Calculated properties

Task: estimate the r²SCAN+rVV10 result for Ce₂H₂BrCl₃ (No. 156).
Answer: band centre from the valence band top (filled shells, Br 4p) -3.66 eV, electrons per atom (filled shells, Cl 3p) 5.3 and band centre from the valence band top (filled shells, Cl 3p) -4.42 eV